Task: estimate the r2SCAN-L result for orthorhombic Ta2ZrTiN4 (Cmmm, No. 65).
Answer: calculated electronic band gap 0.00 eV

Q: What does r2SCAN+SOC give for tetragonal CaScPt2Al (I-4m2, No. 119)?
A: The calculated electronic band gap is 0.00 eV.

Q: What does HSE give for monoclinic CaLa2TiO6 (C2/m, No. 12)?
A: The calculated electronic band gap is 4.80 eV.

Q: What does HSE give for tetragonal ordered Nb0.2Ta0.8 (I4/mmm, No. 139)?
A: The calculated electronic band gap is 0.00 eV.